Al4 As2 N1 P1 (space group Pmm2, #25), neutral Al_i defect, 32-site supercell by vdW-DF3-opt2 -> density of states within about 0.4 eV of the Fermi level 0.131 states/eV per atom
As1 Ga2 N1 (space group R3m, #160), S_N defect, substitution level 1/7 by PBEsol -> density of states within about 0.4 eV of the Fermi level 0.139 states/eV per atom
Mg2GaGe (space group P21/m) by PBEsol -> density of states within about 0.4 eV of the Fermi level 0.269 states/eV per atom
Ba2MgSbO6 (space group Fm-3m), As substituting for Sb, 1 in 4 by r2SCAN -> density of states within about 0.4 eV of the Fermi level 0.621 states/eV per atom
ordered Hf0.875Ti0.125C (space group P4/mmm, #123), P_C defect (site 1 of 4), substitution level 1/16 by v2-sregTM -> density of states within about 0.4 eV of the Fermi level 0.152 states/eV per atom
Hf2 S1 Se5 Ta1, neutral S_Se defect (site 2 of 5) in a sheet, 27-site supercell by HISS (remark: doubtful) -> density of states within about 0.4 eV of the Fermi level 0.254 states/eV per atom
MgY2ScC (space group P4/mmm), neutral Mg-on-Y antisite, 40-atom cell by WC -> density of states within about 0.4 eV of the Fermi level 0.908 states/eV per atom
ordered Ba0.75Ca0.25 (space group Fm-3m, #225), neutral Ca_i defect, 32-site supercell by HSE06 -> density of states within about 0.4 eV of the Fermi level 1.239 states/eV per atom